Calculated properties

heavily doped Ge (Fd-3m) with N substituting for 0.781% of the host atoms (3.4×10²⁰ cm⁻³), periodic arrangement of neutral dopant atoms, undoped bulk r2SCAN cell dimensions, without spin-orbit coupling, E_CBM evaluated at L; LAK on r2SCAN geometries (remark: not checked against measurements); calculated average in-gap impurity band energy relative to the VBM: 0.35 eV; calculated energy of the in-gap impurity band bottom with respect to the valence band edge: 0.00 eV; calculated maximum energy of the in-gap impurity band (IB), referenced to E_v: 0.51 eV; fractional occupation of the impurity band in the band gap: 50 %; percentage nitrogen character of the dopant-induced band in the gap: 11 %; percentage of the dopant-induced band in the gap residing on the atoms next to nitrogen: 29 %
α-quartz SiO2(0001) surface with a geminal silanol density of 9.7 nm⁻², ordered monolayer of the aminosilane C16H37NSi (O-H* + R-SiMe2(NMe2) → O-SiMe2R* + HNMe2, R = dodecyl), molecules packed at 1.95 per nm², 2 to a cell; r2SCAN+rVV10 on rev-vdW-DF2 geometries (remark: this kind of calculation missed its lab check; such changes were mostly too negative); change in work function after coating, taken as the vacuum-level step with band bending neglected: -0.88 eV
amorphous InGaZnO4 with 6.9 OH per nm², surface Ga atom (bonded to 3 O, and to O of the adsorbate; 1.3 Å below the adsorbate-free surface's top heavy atom) beside intact adsorbed hexafluoroacetylacetone (enol), coverage 0.86 per nm²; PBEsol ΔSCF on r2SCAN+rVV10 geometries (remark: its lab check passed, but had no case like this; one small patch, and a learned potential made the glass; the surface is metastable, as it has a lower form; at best metastable, as a reacted form is lower; a bond of the surface opens); Ga 2p3/2 CLS relative to the substrate component: 0.83 eV
CH on Ru(0001) with 3.9 preadsorbed N atoms per nm², slab cell with a surface area of 1.02 nm²; optB88-vdW//rev-vdW-DF2 (remark: the same calculation in rev-vdW-DF2 missed its lab check on clean surfaces; the search may have missed a lower arrangement of the layer); formation energy w.r.t. CH4(g) + H2(g): 1.03 eV; adsorption energy relative to that on the clean surface (positive = destabilized): 0.55 eV
zinc-blende gallium monoarsenide, Be_Ga defect, q = -1; HSE06; onsite force constant Φ_ii of the beryllium atom along any direction: 7.2 eV/Å²
P at the Σ7 (321)[-111] symmetric tilt grain boundary in fcc Rh, one solute atom per 0.81 nm²; RPBE (remark: the same calculation in r2SCAN missed its lab check); segregation energy at the most stable site, relative to a substitutional site in bulk Rh (negative = favorable segregation): -1.65 eV
*Mo(CO) → *Mo + *CO on Mo(321); rev-vdW-DF2 (remark: this method puts whole depositions too far uphill); reaction energy with each species adsorbed separately: 0.22 eV
clean W(110) surface, reaction Mo(CO)6 → Mo(CO)5* + CO* at a full inhibitor layer of butyl(dimethylamino)dimethylsilane (bound by SiMe2(nBu)(NMe2) → SiC8H20N* + ½ H2; 2.0 per nm²), less one molecule per cell,, in-plane cell area 1.48 nm²; r2SCAN+rVV10 (remark: not checked against measurements); final-state energy with products adsorbed, relative to reactants at infinite separation: -5.74 eV
CH2CHCHCO adsorbed on Ir(211); detailed balance with unit sticking on r2SCAN+rVV10//rev-vdW-DF2 (remark: the same calculation in rev-vdW-DF2 missed its lab check on binding energies); log10 of the desorption rate constant in s⁻¹ at 200 °C: -22.8; log10 of the desorption rate constant in s⁻¹ at 300 °C: -15.6; log10 of the desorption rate constant in s⁻¹ at 400 °C: -10.6
wurtzite GaN in which Be replaces 12.5% of the cations and 4.17% of the N sites are left vacant for charge compensation, 0 GPa, Ga42Be6N46 quasirandom supercell, single configuration, one polar domain; r2SCAN+rVV10 (remark: not checked against measurements); e33: 0.74 C m⁻²; e31: -0.42 C m⁻²; e15: -0.28 C m⁻²; substrate-clamped piezoelectric coefficient (e31,f): -0.61 C m⁻²
reaction Ru(acac)2(CO)2* → Ru(acac)2(CO)* + CO* on Ru/Si-terminated CsCl-type RuSi(110), acac: acetylacetonate; harmonic transition-state theory on RPBE//rev-vdW-DF2 (remark: the reactant is unbound in this method, so this means little); log10(k_1/s⁻¹), forward step, T = 200 °C: 6.2; log10(k_1/s⁻¹), forward step, T = 300 °C: 7.3; log10(k_1/s⁻¹), forward step, T = 400 °C: 8.1
free pair of neutral cesium and thallium atoms, most stable electronic state found within the spin-unrestricted approach; scalar-relativistic r2SCAN; number of spin-up minus spin-down electrons with the atoms 0.4 Å apart: 2; number of spin-up minus spin-down electrons with the atoms 0.45 Å apart: 2; number of spin-up minus spin-down electrons with the atoms 0.5 Å apart: 2; number of spin-up minus spin-down electrons with the atoms 0.7 Å apart: 2; number of spin-up minus spin-down electrons with the atoms 0.8 Å apart: 4; number of spin-up minus spin-down electrons with the atoms 0.9 Å apart: 2